DFT results

1. rhombohedral lithium calcium phosphide (Li4CaP2) [R-3m, #166]: r²SCAN minimum swap energy ΔE_swap over pairs of unlike atoms 1.29 eV
2. PrCoSb2 [P4/nmm]: r²SCAN (remark: another defect is cheaper) minimum swap energy ΔE_swap over pairs of unlike atoms 2.83 eV
3. hexagonal TaSn2 intermetallic [P6222, #180], elements: metals: r²SCAN minimum swap energy ΔE_swap over pairs of unlike atoms 1.85 eV
4. monoclinic tin iridium selenide (SnIrSe) [P21/c, #14]: r2SCAN+rVV10 minimum swap energy ΔE_swap over pairs of unlike atoms 4.74 eV
5. Mg2HgTe3 [Cc]: r2SCAN+rVV10 minimum swap energy ΔE_swap over pairs of unlike atoms -0.02 eV
6. Fe13Ge2 [P-1]: r²SCAN minimum swap energy ΔE_swap over pairs of unlike atoms -0.16 eV
7. LiCaSb [Pnma]: r²SCAN minimum swap energy ΔE_swap over pairs of unlike atoms 1.25 eV
8. orthorhombic MnNiGe [Pnma]: r²SCAN minimum swap energy ΔE_swap over pairs of unlike atoms 1.11 eV
9. monoclinic bismuth ruthenium telluride (BiRuTe) [P21/c, #14]: r2SCAN+rVV10 minimum swap energy ΔE_swap over pairs of unlike atoms 0.19 eV
10. cubic titanium iron cobalt germanide (TiFeCoGe) [F-43m, #216]: r²SCAN minimum swap energy ΔE_swap over pairs of unlike atoms 0.01 eV
11. NiCuAl [P3m1], elements: metals: r²SCAN minimum swap energy ΔE_swap over pairs of unlike atoms -0.06 eV
12. cubic Ca3Ni4Sn4 intermetallic [I-43m, #217]: r²SCAN minimum swap energy ΔE_swap over pairs of unlike atoms 1.66 eV
13. Fe3Pt2 [I4/mmm]: r²SCAN minimum swap energy ΔE_swap over pairs of unlike atoms 0.32 eV
14. MnAuSn [F-43m]: r²SCAN minimum swap energy ΔE_swap over pairs of unlike atoms 1.61 eV
15. cubic PtGeTe [P213, #198]: r2SCAN+rVV10 minimum swap energy ΔE_swap over pairs of unlike atoms 0.58 eV
16. tetragonal magnesium tin phosphide (MgSnP2) [I-42d, #122]: HSE minimum swap energy ΔE_swap over pairs of unlike atoms 0.99 eV
17. Ac2SnTe [I41/amd]: r²SCAN minimum swap energy ΔE_swap over pairs of unlike atoms 0.31 eV
18. hexagonal barium iridium germanide (BaIr3Ge2) [P6/mmm, #191], elements: metals: r²SCAN minimum swap energy ΔE_swap over pairs of unlike atoms 2.73 eV
19. tetragonal La2MgAl7 intermetallic [P-4m2, #115]: r²SCAN minimum swap energy ΔE_swap over pairs of unlike atoms 0.09 eV
20. hexagonal Zr6PtBi2 intermetallic [P-62m, #189]: r²SCAN minimum swap energy ΔE_swap over pairs of unlike atoms 1.88 eV
21. Ni5ZrO4(BO3)2 [Pmc21]: r2SCAN+U minimum swap energy ΔE_swap over pairs of unlike atoms -1.63 eV
22. tetragonal Ta2Be intermetallic [I4/mcm, #140]: r²SCAN minimum swap energy ΔE_swap over pairs of unlike atoms 2.74 eV
23. monoclinic potassium technetium sulfide (K2Tc3S6) [C2/c, #15], elements: metals: r2SCAN+rVV10 minimum swap energy ΔE_swap over pairs of unlike atoms 6.04 eV
24. orthorhombic Mn5Co3 intermetallic [Cmmm, #65]: r²SCAN minimum swap energy ΔE_swap over pairs of unlike atoms -0.02 eV
25. HfTi2N4 [Cmcm]: r²SCAN minimum swap energy ΔE_swap over pairs of unlike atoms 0.86 eV
26. hexagonal Y7Rh3 intermetallic [P63mc, #186]: r²SCAN (remark: another defect is cheaper) minimum swap energy ΔE_swap over pairs of unlike atoms 2.54 eV
27. monoclinic Cu2HgSnTeSe3 [Cm, #8]: r²SCAN minimum swap energy ΔE_swap over pairs of unlike atoms 0.15 eV
28. Ca3NiCu2 [Pnma]: r²SCAN minimum swap energy ΔE_swap over pairs of unlike atoms 0.16 eV
29. tetragonal BaAg6Ga2 intermetallic [P4/mmm, #123]: r²SCAN minimum swap energy ΔE_swap over pairs of unlike atoms 0.24 eV
30. Fe5Co3 [Im-3m]: r²SCAN minimum swap energy ΔE_swap over pairs of unlike atoms 0.06 eV
31. Gd3In [Pm-3m]: r²SCAN minimum swap energy ΔE_swap over pairs of unlike atoms 1.63 eV
32. monoclinic iron gallium germanide (Fe5Ga3Ge2) [C2/m, #12], elements: metals: r²SCAN minimum swap energy ΔE_swap over pairs of unlike atoms 0.04 eV